{"compound": "AgCd2InSe4", "space_group": "Cm, monoclinic", "method": "PET-OMat-S (machine-learned potential)", "average volume per atom [Å3/atom]": 29.5}
{"compound": "W3BC3", "space_group": "Imm2", "method": "HSE06", "average volume per atom [Å3/atom]": 9.9}
{"compound": "C2N2", "space_group": "Pbca, orthorhombic", "system": "+2% biaxial strain in the (001) plane", "method": "rev-vdW-DF2", "average volume per atom [Å3/atom]": 16.7}
{"compound": "NaTiSe2", "space_group": "C2/c, monoclinic", "method": "PBEsol+SOC", "largest local spin magnetic moment μ_spin [Bohr magnetons]": 0.845, "maximum absolute site-resolved orbital moment m_orb [Bohr magnetons]": 0.007}
{"compound": "hcp Ni", "space_group": "P63/mmc", "method": "CHGNet 0.3.0 (machine-learned potential)", "ΘD (elastic) [K]": 448.4, "experiment": "Ni (fcc, Fm-3m): Debye temperature = 390 K"}
{"compound": "Al2GeO2", "space_group": "I4/mmm, tetragonal", "method": "AM05", "electronic density of states near the Fermi level (within about 0.2 eV) [states/eV per atom]": 0.283}
{"compound": "MgZrZn", "space_group": "P4/nmm, tetragonal", "method": "HISS", "calculated VBM–CBM gap [eV]": 0.00}
{"compound": "Hf3TaCu4", "space_group": "P4/mmm, tetragonal", "method": "TM", "electronic density of states near the Fermi level (within about 0.2 eV) [states/eV per atom]": 1.187}
{"compound": "Na3Sc3Ga2N6", "space_group": "P-6, hexagonal", "system": "+0.8% biaxial strain in the (0001) plane", "method": "r2SCAN", "a-axis lattice constant [Å]": 6.958, "c lattice constant [Å]": 4.508, "density [g/cm³]": 3.754, "mean distance to the closest neighbouring atom [Å]": 2.016, "shortest Ga–X distance (X in the first shell) [Å]": 1.867, "maximum first-shell Ga–neighbour separation r_max [Å]": 1.914}
{"compound": "RbPbBr3", "space_group": "R-3c", "method": "LDA", "hole effective mass mh* harmonically averaged over directions [m0]": 0.276}
{"compound": "HfFe2Al", "space_group": "Fm-3m, cubic", "system": "+1% uniaxial strain along [110]", "method": "HSE06", "largest local spin magnetic moment μ_spin [Bohr magnetons]": 0.740}
{"compound": "MoFe3B4", "space_group": "Pm, monoclinic", "method": "PET-OMat-S (machine-learned potential)", "remark": "without LO-TO splitting", "maximum zone-center phonon frequency (no LO-TO splitting) [1/cm]": 771}
{"compound": "ScInCS", "space_group": "P2/m, monoclinic", "system": "+1.5% uniaxial strain along [001], other dimensions held", "method": "PBEsol", "electronic density of states near the Fermi level (within about 0.2 eV) [states/eV per atom]": 0.157, "E(ε) − E(0) [meV per atom]": 2.006, "applied uniaxial stress (σ > 0 for tension) [GPa]": 3.065}
{"compound": "Zr3Fe2Cu", "space_group": "Cmmm, orthorhombic", "system": "-1% biaxial strain in the (001) plane", "method": "PET-OMat-S (machine-learned potential)", "E(ε) − E(0) [meV per atom]": 2.232, "mean in-plane normal stress in the tension-positive convention [GPa]": -2.141}
{"compound": "Ca2FeRu3Si2P2", "space_group": "Ima2, orthorhombic", "method": "WC", "remark": "doubtful: it includes the strain energy of another functional's geometry", "E_form [eV per atom]": -0.84}
{"compound": "Zr4AuHgC2", "space_group": "P-6m2", "method": "WC", "electronic density of states near the Fermi level (within about 0.2 eV) [states/eV per atom]": 0.641}